Simulation summary

1. AlGa2In3N6 (P2), carbon substitutional on nitrogen (next to 2 Ga and 2 In), 1 out of 12: M06-2X calculated gap between filled and empty levels 0.000 eV
2. MoW2Ta (F-43m), neutral vacancy on the molybdenum sublattice, 32-atom supercell, referenced to the pure elements: HSE06 (remark: doubtful: it includes the strain energy of another functional's geometry) formation energy 4.33 eV